Calculated properties

one NO molecule on free-standing pristine hexagonal bilayer SiO2, in its physisorption well on the way in by r2SCAN+rVV10 => net spin moment 1 μB
amorphous indium gallium zinc oxide with an atomic ratio of In:Ga:Zn = 2:3:1, O atom (of a hydroxyl; neighbours Ga at 2.02 Å (which has 5 O), Ga at 2.06 Å (5 O), Zn at 2.06 Å (5 O); H at 0.985 Å; 0.98 Å from the defect) at interstitial H (charge +1; as a hydroxyl; nearest metals Ga at 2.6 Å, Zn at 2.6 Å, Ga at 2.6 Å, Ga at 2.9 Å and Ga at 3.3 Å) by LAK on r2SCAN geometries (remark: such values missed their lab check; a learned potential made the glass) => quadrupole coupling C_Q of ¹⁷O -5.80 MHz, field-gradient asymmetry η 0.26
glassy Ga2O3, reaction Ga-O + H2O → Ga-OH + H-O of one molecule with one Ga-O bond, representative scissile bond of 1.84 Å, attacked Ga center 4-fold coordinated by O, departing O 3-fold by Ga, angled 114° and 114° from that bond by r2SCAN+rVV10 (remark: this method missed its lab check on reaction energies; a learned potential made the glass; other bonds change too; the search is unsure in glasses with a metal; the attacked bond doesn't fully break) => free energy of reaction (each gas at 1 bar, 25 °C) 0.37 eV, free energy of reaction (each gas at 1 bar, 400 °C) 1.04 eV, free energy of reaction (each gas at 1 bar, 900 °C) 1.89 eV
wurtzite AlN with Sc on 8.33% of the cation sites, (0001) film at 0% biaxial strain, one quasi-random Al44Sc4N48 cell by r2SCAN+rVV10 (remark: this method missed its lab check) => optical permittivity perpendicular to c 4.39, optical permittivity along c 4.60
Σ19 (331)[1-10] symmetric tilt grain boundary in diamond-cubic Ge by hybrid DFT (HSE06) (remark: from thin grains and few k-points, so it can be tenths of an eV off) => calculated band gap 0.62 eV, highest occupied level relative to the bulk valence band maximum -0.10 eV, lowest empty level relative to the bulk conduction band minimum -0.20 eV
cubic CaF2, F monovacancy (V(F)), defect charge of +1 by DFT (r2SCAN) => Bader charge of F (mean over 6 atoms 2.5 Å from the defect's centre) -0.85 e, Bader charge of Ca (mean over 4 atoms 2.5 Å from the defect's centre) 1.68 e, Bader charge of F (mean over 6 atoms 3.9 Å from the defect's centre) -0.84 e, Bader charge of F (mean over 2 atoms 4.8 Å from the defect's centre) -0.84 e
bare wurtzite ZnO(10-10), ordered monolayer of the thiol C10H5F17S (R-SH → RS* + H*, R = 1H,1H,2H,2H-perfluorodecyl, H* on a surface anion), 1.99 molecules per nm², 1 per cell by optB88-vdW on rev-vdW-DF2 geometries (remark: not checked against measurements) => reaction energy per molecule (from the uncoated surface and the gas, negative if favourable) -3.10 eV
Ti(NH2)Cl3* → TiCl3* + NH2* on N/Ti-terminated TiN(100) by rev-vdW-DF2 (remark: this method puts whole depositions too far uphill) => reaction energy (each species adsorbed separately) 1.68 eV
the aqueous cleavage of the Si-Si bond of Si(SiH3)2(OH)-SiH3 (a cluster model of silicon) by HF, 4 further explicit waters, etchant at 1 mol/L, associative path by r2SCAN-D4/SMD//B3LYP-D4 (remark: this method missed its lab check) => Gibbs energy of the product complex relative to the separated reactants (25 °C) -70.8 kJ/mol
diamond cubic Si, Re interstitial (Re(i)), most favourable atomic arrangement for each defect charge by hybrid DFT (HSE06) => transition level above the valence band top at a hydrostatic volume change of -1.5% (0/-1) 1.064 eV, transition level above the valence band top at a hydrostatic volume change of +1.5% (0/-1) 1.099 eV, transition level above the valence band top at -1% strain under uniaxial stress along [110] (0/-1) 1.001 eV, transition level above the valence band top at +1% strain under uniaxial stress along [110] (0/-1) 1.048 eV
amorphous Ga-Zn mixed oxide with a molar Ga-to-Zn ratio of 1:2, Zn atom (bonded to 5 O; 2.64 Å from the defect) at interstitial H (charge +1; as a hydroxyl; nearest metals Ga at 2.4 Å, Zn at 2.5 Å, Zn at 2.6 Å, Ga at 2.8 Å and Zn at 3.1 Å) by LAK on r2SCAN geometries (remark: such values missed their lab check; a learned potential made the glass) => quadrupole coupling C_Q of ⁶⁷Zn 35.7 MHz
InGaZnO4 (amorphous, low density, 5.53 g/cm³), O atom (bonded to 3 In and 1 Zn; 2.84 Å from the defect) at interstitial H (charge -1; as H on metal; nearest metals Zn at 1.7 Å, In at 1.9 Å, Zn at 2.9 Å, In at 2.9 Å and In at 3.4 Å) by HSE06 on r2SCAN geometries (remark: such values missed their lab check; a learned potential made the glass; usually not the lowest form at this charge; the sign means little, as η is near 1) => quadrupole coupling C_Q of ¹⁷O 2.14 MHz